Calculations on H2 adsorbed on Ir(111) precovered with 2.5 hfac per nm² (1.61 nm² cell, hfac: hexafluoroacetylacetonate) with rev-vdW-DF2 (remark: an adsorbed state may be short-lived; only a state on top of the layer, and a chemisorbed one may have been missed; it may split as it lands) yield a hydrogen–hydrogen bond length in the adsorbate of 0.75 Å. Calculations on H2 adsorbed on Al/Cu-terminated η2-CuAl(001) (axes b < c < a) with rev-vdW-DF2 yield a hydrogen–hydrogen bond length in the adsorbate of 0.75 Å.